diamond cubic Si in Fd-3m, interstitial N next to interstitial O, charge +1, Cs symmetry by RPBE at r²SCAN's lattice -> mean distance from N to 3 Si neighbours (for the defect's N, 64-site cell, one k-point) 1.748 Å, mean distance from O to 2 Si neighbours (for the defect's O, 64-site cell, one k-point) 1.787 Å